Crystal  System  Functional  Remark  Result
V_Ga near the a-Al<sub>2</sub>O<sub>3</sub>/a-InGa<sub>3</sub>Zn<sub>2</sub>O<sub>8</sub> interface  2.2 angstroms inside the InGa<sub>3</sub>Zn<sub>2</sub>O<sub>8</sub> (amorphous) from interface 1  r2SCAN  one site in one model; a metastable level in HSE06; the glass itself may hold the carrier; the defect moves or rebonds away from this site; includes a wider rearrangement of the stack; the same calculation in HSE06 missed its lab check  thermodynamic transition level ε(-1/-2) relative to the valence band maximum of amorphous InGa<sub>3</sub>Zn<sub>2</sub>O<sub>8</sub> 0.82 eV
O vacancy near the amorphous HfO<sub>2</sub>/amorphous InGa<sub>3</sub>Zn<sub>2</sub>O<sub>8</sub> interface  distance to interface 1 = 6.3 Å, in a-InGa<sub>3</sub>Zn<sub>2</sub>O<sub>8</sub>, nearest neighbors 2 × Ga, 1 × In  HSE06  one site in one model; a metastable level; the glass itself may hold the carrier; a nearby site is lower; a lower state of another sort isn't counted; a lower structure may be missing; this method missed its lab check  thermodynamic transition level ε(+2/+1) relative to the valence band maximum of amorphous InGa<sub>3</sub>Zn<sub>2</sub>O<sub>8</sub> 2.75 eV; (+2/+1) charge transition level below the CBM of amorphous InGa<sub>3</sub>Zn<sub>2</sub>O<sub>8</sub> 0.11 eV; thermodynamic transition level ε(+2/+1) relative to the valence band maximum of amorphous HfO<sub>2</sub> 2.38 eV; (+2/+1) charge transition level below the CBM of amorphous HfO<sub>2</sub> 3.18 eV